{"compound": "LuWN2", "space_group": "P-1", "method": "r²SCAN+rVV10", "mean atomic volume [Å³ per atom]": 11.2}